Simulation summary

Within DFT-r2SCAN, cubic Ti-Cu-Fe-Al compound TiCuFeAl (space group F-43m, No. 216) is found to have an elastic stiffness c44 of 112.5 GPa, a Hill-averaged Poisson ratio of 0.311, a longitudinal acoustic velocity (polycrystalline average) of 6.573 km s⁻¹, a transverse sound velocity vt of the polycrystalline aggregate of 3.444 km s⁻¹ and a ΘD (elastic) of 491.4 K.
tetragonal Fe-Co-Pd-Ni compound Fe4CoPd2Ni (space group I4/mmm, No. 139) (+1.2% biaxial strain in the (001) plane) was studied in SevenNet-l3i5 (machine-learned potential), where its cell volume per atom equals 12.7 Å3/atom.
Within DFT-PBEsol, B2 MnPd (space group Pm-3m) (remark: not the ground state; doubtful) is found to have a ⟨vF⟩ of 4.860 10⁵ m/s.
Within DFT (LDA), monoclinic V-Mo compound VMo2 (space group P2_1/m, No. 11) is found to have a spectral reflectance at 589 nm of 62.71 %, a RI at 589 nm of 3.971, an optical extinction coefficient at a wavelength of 589 nm of 4.229, a RI at 193 nm of 0.735 and an optical extinction coefficient at a wavelength of 193 nm of 2.872.